Calculated properties

compound	symmetry	system	method	remark	result
amorphous indium gallium zinc oxide with an atomic ratio of In:Ga:Zn = 1:1:4	-	O atom (neighbours Zn at 1.84 Å (which has 3 O), Zn at 1.96 Å (5 O), In at 2.13 Å (5 O)), melt-quench model no. 5, without defects	HSE06 ΔSCF on r²SCAN geometries	not checked against measurements; a learned potential made the glass	oxygen 1s core-level binding energy minus its mean value in the film without defects -0.21 eV
fcc Cu symmetric tilt Σ5 (310)/[001] GB with Ca solute	-	Cu substitutional site, 1.1 Å off the boundary plane, 1 solute/0.81 nm²	r2SCAN meta-GGA	this method missed its lab check	dopant or impurity segregation energy, bulk Cu substitutional site as zero (negative if trapped) -0.82 eV
one additional Ga atom in an amorphous SiOₓ network with x = 1.75	-	E_F − E_VBM = E_g/2	DD-PBE0 on r²SCAN geometries	not checked against measurements; the glass is a bond-switching model	ground-state charge state 1 e
gas-phase abstraction reaction of F atoms with AlH(CH3)2 to give AlH(CH2)(CH3) and HF	-	-	ωB97X-D3(BJ)	-	Hirshfeld partial charge on the Al atom of the first product 0.52 e; distance between the newly bonded F and H atoms in the second product 0.93 angstrom; Mayer bond order (MBO) of the newly formed F–H bond in the second product 0.97; Hirshfeld partial charge q(F) in the second product -0.22 e
the reaction Co(CH2CHCH2)(CO)3* → Co(CO)3* + CH2CHCH2* on Co(0001)	-	-	RPBE//rev-vdW-DF2	a ligand is bound by another atom than usual; it probably has a faster way to split	forward activation barrier from the adsorbed reactant 0.20 eV
near-interface Ge dangling bond with three Ge back-bonds at HfO2/Ge(001)	-	0.7 Å into the Ge from interface 2, the lower (001) face of Ge against HfO2, total charge 0, reaction: Ge-H + HF → Ge-F + H2	r2SCAN meta-GGA	one path at one site in one model; an end point may not be fully relaxed; more than one step, with one saddle converged; the path dips below its start; HSE06 and r2SCAN have different tops; not checked against measurements	E_a (forward) 1.36 eV
cyclo[CH2CH2CH2CHCH] adsorbed on Pt(111)	-	-	rev-vdW-DF2	this method missed its lab check	adsorbate binding energy (negative = attractive) -1.68 eV; E_f (vs. CH4(g), H2(g)) 3.12 eV
bare α-MoO3(010)	-	recoil ejection of O from the surface, kick along the outward normal to the O atom, which has 2 O-Mo bonds to the surface and lies 1.95 Å below the highest atom, 1.29 nm² cell at 0 K	PBEsol on r²SCAN geometries	not checked against measurements	single-point removal energy of neutral O with no geometry optimization 7.84 eV
aqueous [Zn(C6H6NO6)(H2O)2]⁻	-	distorted octahedral, singlet, ligand bound by 1 amine N and 3 carboxyl O; ligand, in any protonation state: nitrilotriacetate	ωB97M-V/SMD//B3LYP-D4 with no outer waters	-	highest occupied orbital eigenvalue ε_H -9.303 eV; ε_LUMO (orbital may be diffuse) 0.552 eV; continuum solvation energy -390.3 kJ/mol; dipole moment (origin at the center of mass) 13.52 D
3C-SiC	-	rhenium on the silicon site, defect charge +1, spin moment 2 μ_B, concentration 1·10²⁰ cm⁻³, RTA solution at T = 300 K, neglecting scattering by free electrons and holes	r²SCAN + T-matrix and Boltzmann transport	this method missed its lab check on dopants that give free carriers; the defect's scattering is probably a little low; leaves out scattering by the defect's spin or reorientation	frequency up to which the spectral thermal conductivity integrates to 50% of κ_lat 6.0 THz; phonon mean free path at 50% cumulative thermal conductivity 120 nm
hafnium zirconium oxide HfZrO4	Pc	pair made of scandium on the hafnium site and aluminum on the hafnium site, polar orthorhombic phase, Hf and Zr in alternate (001) planes, charge -1, spin 1/2, about C1 symmetry, nucleus: Hf with 7 O at 2.05 to 2.25 Å, 3.65 Å from the atom with the most spin	r²SCAN on HSE06 geometries	this charge is never the stable one; the isotropic part lacks core polarization	¹⁷⁷Hf isotropic hyperfine parameter a_iso -8.04 MHz; axial part (A∥ − A_iso)/2 of the ¹⁷⁷Hf hyperfine tensor 0.24 MHz
indium zinc oxide (amorphous, 1 In per 3 Zn)	-	Zn atom (bonded to 4 O at 1.94 to 1.99 Å), melt-quench model no. 6, without defects	r2SCAN meta-GGA	such values missed their lab check; a learned potential made the glass	C_Q(⁶⁷Zn) -12.0 MHz; quadrupolar asymmetry parameter η_Q 0.28
wurtzite GaN	P6_3mc	pair made of boron on the gallium site and aluminum on the gallium site, charge +1, Cs symmetry, local vibrational mode: the 6th highest of 10 found about its light atoms, in a phonon gap	r2SCAN meta-GGA	its lab check passed, but had no case like this; further local modes may be missing	Δω_harm (¹¹B→¹⁰B at defect B) 6.0 cm-1
bare Ge(100), with buckled dimers (p(2×2))	-	C atom (in C5H5; bonded to H and 2 C, and to Ge of the surface) of the adsorbed product of the step MgCp2 → Mg(C5H5)* + C5H5*, coverage 0.78 per nm²	PBEsol ΔSCF on r²SCAN+rVV10 geometries	not checked against measurements; the product may have lower forms	C 1s core-level shift (CLS) referenced to the C atom with H, 2 C and Mg neighbors in an isolated MgCp2 molecule -0.72 eV
anatase TiO2	I41/amd	N on O's site, net spin 0 μB at charge +5 and 1 μB at charge +4	HSE06 hybrid DFT	it has rearranged away from the named sites; one charge is never the lowest (negative U); such values missed their lab check	Franck–Condon energy E_FC in final charge state +5, from the ground-state geometry of initial charge state +4 1.54 eV; S_HR in charge state +5, from the geometry of charge state +4 37; effective vibrational energy ħΩ of the charge +5 state along the +5/+4 configuration coordinate 38 meV; effective vibrational energy ħΩ of the charge +4 state along the +5/+4 configuration coordinate 41 meV
Si-rich a-SiN:H with 13 at.% H (Si52N56H16 model)	-	one Ar atom, at one cell's bottleneck, in a ring of 8 Si and 5 N atoms, centred 1.39 Å from the nearest atom of the undisturbed glass, closest contact Ar to H 2.13 Å	r²SCAN on r²SCAN+rVV10 geometries	not checked against measurements; the glass is a bond-switching model	activation energy for permeation, from the gas phase to the top of the easiest path through the glass 3.59 eV; migration barrier from the lowest-energy site to the highest saddle point on the most favorable path through the glass 3.34 eV